Crystal & Symmetry & Method & Result \\
\hline
Ba2SrCaNi & P4/mmm & DFT-r2SCAN & Vzz at the Ni nucleus -2.08 ×10²¹ V/m²; Ni-site field-gradient asymmetry parameter 0.00; unsigned quadrupole coupling constant (QCC) of Ni 8.13 MHz; position of the highest-frequency peak in the nickel NQR spectrum 4.07 MHz \\
BaPt2In2 & I4/mmm & DFT-r2SCAN & Vzz at the Pt nucleus 18.6 ×10²¹ V/m²; Pt-site field-gradient asymmetry parameter 0.00 \\